Calculated properties

Task: estimate the DFT-r2SCAN result for a (100)-oriented film of K<sub>2</sub>CaBr<sub>4</sub> (≈12-Å-thick layer with the outermost Br substituted by I, indices in the ordered crystal's lattice basis).
Answer: calculated bandgap 4.6 eV

Q: What does PBEsol+D3(BJ) give for LaB2C2 (space group P4/mbm)?
A: The calculated bandgap is 0.0 eV.

Q: What does HISS give for the (110) surface of V3CoNi2 (space group P4/mmm) (8.9 Å film)?
A: The calculated bandgap is 0.0 eV.

Q: What does DFT-PBEsol give for the (110) face of Ta<sub>3</sub>Ni<sub>2</sub> (space group I4/mmm, tetragonal) (slab thickness = 8.9 Å)?
A: The calculated bandgap is 0.0 eV.